- alpha-quartz SiO2 (P3221), Mg on Si's site next to interstitial H, charge 0, spin 1/2, about C1 symmetry, nucleus: O with 1 Si at 1.62 Å and 1 Mg at 1.87 Å, 2.61 Å from the atom with the most spin: r2SCAN on HSE06 geometries quadrupole coupling eQVzz/h of ¹⁷O -6.68 MHz, net spin on the atom (in its Voronoi cell) 0.439 electrons